First-principles data

## ReZrS<sub>4</sub>, neutral Re monovacancy (VRe) in a sheet, 36-atom cell
DFT-r2SCAN results
E<sub>vac</sub> − E<sub>F</sub>: 5.97 eV

## AuBiOS [Cmme], Si substituting for Bi, 1 in 8
DFT-r2SCAN results
unit-cell parameter a: 5.651 Å
b lattice parameter: 5.693 Å
lattice constant c: 9.114 Å
average distance from the impurity site to the 4 nearest atoms: 1.717 Å
volume change per atom: -0.627 %

## (10-10) AlLa<sub>6</sub>Te<sub>2</sub> surface [P-62m, hexagonal], 14.9 Å film
DFT-HSE06 results
E<sub>vac</sub> − E<sub>F</sub>: 2.96 eV

## Pd2AuSi4 [R-3m], neutral Si-on-Au antisite, 28-atom cell
DFT-HSE06 results
D(E) averaged from about 0.4 eV below to about 0.4 eV above E<sub>F</sub>: 0.251 states/eV per atom

## In<sub>7</sub>P<sub>6</sub>As [P1, triclinic], neutral In monovacancy (VIn) (site 1 of 7), 28-atom cell
DFT-HSE06 results
remark: doubtful
net magnetic moment of the simulation cell (spin only): 0.000 μ_B
maximum local spin moment: 0.000 μ_B

## (100) ordered Cd<sub>0.8</sub>Hg<sub>0.2</sub>S surface [Imm2, orthorhombic], 8.3 Å film
PET-MAD-S 1.6 (machine-learned potential) results
surface energy γ: 0.40 J m-2

## Na3VO3S [R3c], N substituting for S, 1 in 4
DFT-r2SCAN results
net magnetic moment of the simulation cell (spin only): 0.999 μ_B

## cubic perovskite SrFeO3 [Pm-3m], neutral O interstitial, 35-atom cell
DFT-PBEsol results
D(E) averaged from about 0.4 eV below to about 0.4 eV above E<sub>F</sub>: 0.258 states/eV per atom
spin polarisation of the electronic states near the Fermi level: -34.26 %
net magnetic moment of the simulation cell (spin only): 22.67 μ_B
maximum local spin moment: 2.704 μ_B